Simulation summary

| Compound | Case | Functional | Remark | Result |
|---|---|---|---|---|
| reaction AlH3(N(CH3)3)* → AlH2(N(CH3)3)* + H* on Al-terminated Al3Ti(110) precovered with 7.1 Br per nm² | surface cell area 1.4 nm² | optB88-vdW//rev-vdW-DF2 | the same calculation in rev-vdW-DF2 missed its lab check on clean surfaces' barriers; the layer has a lower arrangement that the search missed; the surface itself rearranges; the layer rearranges into a higher form than its reference, and a lower one may exist; the search may have missed a lower arrangement of the layer; may include a further rebuilding of the surface | energy of the transition state relative to the gas-phase reactant -0.80 eV |
| surface reaction MoO2Cl2* → MoOCl2* + O* on silicon-terminated tetragonal MoSi2(112) precovered with 4.0 N(CH3)2/nm² | surface cell area 1.24 nm² | optB88-vdW//rev-vdW-DF2 | the same calculation in rev-vdW-DF2 missed its lab check on clean surfaces' barriers; the surface itself rearranges; any barrier to entering the layer is left out | energy of the transition state relative to the gas-phase reactant -2.54 eV |
| reaction SiH3N(CH3)2* → N(CH3)2* + SiH3* on Ni-terminated δ-Ni2Si(100) (axes b < a < c) precovered with 22.9 Ni per nm² | surface cell area 1.05 nm² | rev-vdW-DF2 | this method missed its lab check on clean surfaces' barriers | energy of the transition state relative to the gas-phase reactant -0.87 eV; energy of the transition state less that on the clean surface, both relative to the gas 0.50 eV |
| Si3H8* → SiH3SiHSiH3* + H* on the Si-terminated Mo3Si(110) surface with 3.7 PF3/nm² preadsorbed | surface cell area 1.35 nm² | rev-vdW-DF2 | this method missed its lab check on clean surfaces' barriers; the barrier may be too high, as the path starts above the reactants' lowest state; the layer rearranges into a higher form than its reference, and a lower one may exist | energy of the transition state relative to the gas-phase reactant -0.57 eV; energy of the transition state less that on the clean surface, both relative to the gas 1.16 eV |
| the reaction SiH4* → SiH3* + H* on Si-terminated C54-TiSi2(111) precovered with 3.9 (Cp) per nm² | 1.82 nm² cell | RPBE//rev-vdW-DF2 | the layer has a lower arrangement that the search missed; the saddle has no imaginary mode on a rigid slab; the barrier may be too low, as DFT didn't follow the whole path | energy of the transition state relative to the gas-phase reactant 1.75 eV |
| HCHO* → CH2* + O* on Ru(0001) precovered with 5.9 Cl/nm² | surface cell area 1.02 nm² | rev-vdW-DF2 | this method missed its lab check on clean surfaces' barriers; any barrier to entering the layer is left out | energy of the transition state relative to the gas-phase reactant 0.11 eV |
| the reaction MoH2(EtCp)2* → MoH2(cyclo[C(CH2CH2)CHCHCHCH])(EtCp)* + H* on Mo(110) precovered with 9.1 CO per nm² | 1.75 nm² cell | r2SCAN+rVV10//rev-vdW-DF2 | the same calculation in rev-vdW-DF2 missed its lab check on clean surfaces' barriers; the barrier may be far too high, as the path may not begin at the reactant's lowest pose | energy of the transition state relative to the gas-phase reactant -1.05 eV; energy of the transition state less that on the clean surface, both relative to the gas 3.45 eV |
| reaction Rh(hfac)(CO)2* → Rh(hfac)(CO)* + CO* on Rh(111) precovered with 7.6 O per nm² | 1.57 nm² cell, hfac: hexafluoroacetylacetonate | RPBE//rev-vdW-DF2 | the layer has a lower arrangement that the search missed; the layer rearranges into a higher form than its reference, and a lower one may exist; the search may have missed a lower arrangement of the layer | energy of the transition state relative to the gas-phase reactant 1.01 eV; energy of the transition state less that on the clean surface, both relative to the gas 1.15 eV |
| reaction Co(EtCp)2* → Co(cyclo[C(CHCH3)CHCHCHCH])(EtCp)* + H* on Si-terminated CoSi2(111) precovered with 4.0 CH3 per nm² | surface cell area 1.49 nm² | optB88-vdW//rev-vdW-DF2 | the same calculation in rev-vdW-DF2 missed its lab check on clean surfaces' barriers; any barrier to entering the layer is left out | energy of the transition state relative to the gas-phase reactant -0.34 eV |
| reaction AlH(CH3)2* → Al(CH3)2* + H* on Al/Ni-terminated NiAl(110) precovered with 2.4 (Cp) per nm² | surface cell area 1.64 nm² | rev-vdW-DF2 | this method missed its lab check on clean surfaces' barriers; the layer rearranges into a higher form than its reference, and a lower one may exist; the search may have missed a lower arrangement of the layer; any barrier to entering the layer is left out | energy of the transition state relative to the gas-phase reactant -1.60 eV |
| reaction Ir(C2H4)2(Cp)* → Ir(C2H4)2* + (Cp)* on Ir(111) precovered with 1.2 (Cp) per nm² | surface cell area 1.61 nm² | optB88-vdW//rev-vdW-DF2 | the same calculation in rev-vdW-DF2 missed its lab check on clean surfaces' barriers; any barrier to entering the layer is left out; DFT didn't follow the whole path | energy of the transition state relative to the gas-phase reactant 0.05 eV |
| fragmentation of surface-bound SiH3N(CH3)2 into N(CH3)2 and SiH3 adsorbates on Si-terminated TaSi2(10-12) after preadsorption of 7.9 × 10¹⁴ Cl atoms/cm² | surface cell area 1.53 nm² | RPBE//rev-vdW-DF2 | the layer has a lower arrangement that the search missed; the surface itself rearranges; the layer rearranges into a higher form than its reference, and a lower one may exist; may include a further rebuilding of the surface; any barrier to entering the layer is left out | energy of the transition state relative to the gas-phase reactant 1.76 eV |
| the reaction Cu(Me-amd)* → Cu* + Me-amd* on Al-terminated θ-CuAl2(001) precovered with 6.8 CH3 per nm² | 1.46 nm² cell, Me-amd: N,N'-dimethylacetamidinate | rev-vdW-DF2 | this method missed its lab check on clean surfaces' barriers; the saddle has no imaginary mode on a rigid slab; the surface itself rearranges; the layer rearranges into a higher form than its reference, and a lower one may exist | energy of the transition state relative to the gas-phase reactant -3.29 eV |
| surface reaction SiH3CH3* → SiH2CH3* + H* over IrSi(011), Si-terminated, axes b < a < c, with a preadsorbed F density of 5.1 per nm² | surface cell area 1.57 nm² | rev-vdW-DF2 | this method missed its lab check on clean surfaces' barriers; any barrier to entering the layer is left out | energy of the transition state relative to the gas-phase reactant -0.65 eV |
| the reaction AlH(CH3)2* → AlH(CH3)* + CH3* on Al-terminated γ-TiAl(110) precovered with 8.8 Cl per nm² | 1.37 nm² cell | optB88-vdW//rev-vdW-DF2 | the same calculation in rev-vdW-DF2 missed its lab check on clean surfaces' barriers; the layer has a lower arrangement that the search missed; the surface itself rearranges; counts from the reactant's rearranged layer; the top may be too high, as its layer is in a higher form than the reactant's; the search may have missed a lower arrangement of the layer; may include a further rebuilding of the surface; the layer is metastable | energy of the transition state relative to the gas-phase reactant -0.80 eV |
| fragmentation of surface-bound IrCl(CO)3 into surface-bound IrCl(CO)2 and CO on IrAl(110) with Al/Ir termination and a pre-existing Ir adlayer of 15.6 atoms nm⁻² | surface cell area 1.02 nm² | RPBE//rev-vdW-DF2 | the barrier may be far too high, as the path may not begin at the reactant's lowest pose | energy of the transition state relative to the gas-phase reactant -1.89 eV |